crystal & system & method & average length of the stretching bonds [Å] \\
\hline
(101)-oriented alpha-cristobalite SiO₂ with 4.9 Q3 Si-OH surface sites per nm² & band of the C-C stretch of CH bonded to two C and Ru (mixed with the bend of CH bonded to two C and Ru; the higher in wavenumber of 2 such; 2 modes per cell) at the reacting site before the step O-Ru(C5H5)* + HCOOH → O-Ru(O2CH)* + CpH (earlier: RuCp2 binds at O-H and loses Cp as CpH), computational cell 1.6 nm² in area & PBEsol & 1.440 \\